With vdW-DF-C09, we obtain for the (11-20) surface of As1 Bi1 Si1 Zn1 in #160 (film thickness 6.2 Å) (remark: doubtful: it includes the strain energy of another functional's geometry) a surface energy σ of 0.70 J m-2. With LDA (VWN), we obtain for the (110) surface of rock-salt ScN in #225 (film thickness 15.8 Å) (remark: doubtful: it includes the strain energy of another functional's geometry) a surface energy σ of 3.09 J m-2. With PBEsol+D3(BJ), we obtain for the (100) surface of Ga2 S1 Se1 in #31 (film thickness 9.3 Å) (remark: doubtful: it includes the strain energy of another functional's geometry) a surface energy σ of 0.80 J m-2. With GGA-PBE, we obtain for the (110) surface of Al1 Co1 Cu1 Ti1 in #99 (film thickness 6.0 Å) (remark: doubtful: it includes the strain energy of another functional's geometry) a surface energy σ of 1.59 J m-2. Calculations on the (110) surface of chalcopyrite GaAlP2 (film thickness 3.9 Å) with GGA-PBEsol yield a surface energy σ of 0.76 J m-2. With PBE+D3, we obtain for the (110) surface of antifluorite Rb2Se (film thickness 5.7 Å) (remark: doubtful: it includes the strain energy of another functional's geometry) a surface energy σ of 0.29 J m-2. With DFT-LDA, we obtain for the (110) surface of chalcopyrite MgGeAs2 (film thickness 10.6 Å) a surface energy σ of 0.76 J m-2. With GGA-PBEsol, we obtain for the (100) surface of Na1 Sn2 in #69 (film thickness 4.7 Å) a surface energy σ of 0.33 J m-2. Calculations on the (10-10) surface of Au1 Li1 Sn1 in #194 (film thickness 4.1 Å) with GGA-PBE yield a surface energy σ of 0.87 J m-2. With PW91, we obtain for the (001) surface of monoclinic HfO2 (film thickness 13.1 Å) (remark: doubtful: it includes the strain energy of another functional's geometry) a surface energy σ of 1.48 J m-2. Calculations on the (0001) surface of low quartz (SiO2) (film thickness 9.1 Å) with PET-MAD-S 1.6 (machine-learned potential) yield a surface energy σ of 2.54 J m-2. Experiment gives SiO2 (quartz, P3121) a mean surface energy of 0.78 J/m² (powder). Calculations on the (010) surface of Zr4CN3 in C2/m (6.5 Å film) with r²SCAN (remark: doubtful: it includes the strain energy of another functional's geometry) yield a surface energy σ of 3.05 J m-2.